Computed values

GeSbTe3, As substituting for Ge in a sheet, 14.3% As
functional: DFT-HSE06
remark: doubtful
workfunction: 5.04 eV